Simulation summary

Mg<sub>2</sub>Cu in P4/mmm / HSE06 hybrid DFT (remark: doubtful: it includes the strain energy of another functional's geometry) / ΔE relative to P-3m1: -73.81 meV/atom
SrTiV<sub>2</sub>O<sub>8</sub> in C2/m / DFT-LDA (remark: doubtful: it includes the strain energy of another functional's geometry) / ΔE relative to P-3m1: -9.10 meV/atom
MgTe in F-43m / RPA@r2SCAN / ΔE relative to P-3m1: -75.21 meV/atom
Sc<sub>2</sub>CI<sub>2</sub> in R-3m, started as C2/m / RPA@r2SCAN / ΔE relative to P-3m1: -5.02 meV/atom
zinc diarsenide (ZnAs<sub>2</sub>) in Pa-3 / PET-OMat-S (machine-learned potential) / ΔE relative to P-3m1: 32.51 meV/atom
TiCuB in R3m / AM05 (remark: doubtful: it includes the strain energy of another functional's geometry) / ΔE relative to P-3m1: 6.63 meV/atom
PtAuPb<sub>2</sub> in Pmma / MS2 (remark: doubtful: it includes the strain energy of another functional's geometry) / ΔE relative to P-3m1: 47.06 meV/atom
PdAuAl<sub>2</sub> in Fm-3m / HSE06 hybrid DFT (remark: doubtful: it includes the strain energy of another functional's geometry) / ΔE relative to P-3m1: -114.4 meV/atom
SrAg<sub>2</sub>Te<sub>2</sub> in I4/mmm / DFT-LDA (remark: doubtful: it includes the strain energy of another functional's geometry) / ΔE relative to P-3m1: 37.85 meV/atom
Ti<sub>6</sub>In<sub>2</sub>O in Fm-3m / GGA-PBEsol / ΔE relative to P-3m1: 11.36 meV/atom
strontium arsenide (Sr<sub>3</sub>As<sub>2</sub>) in Fdd2 / HISS (remark: doubtful: it includes the strain energy of another functional's geometry) / ΔE relative to P-3m1: 65.15 meV/atom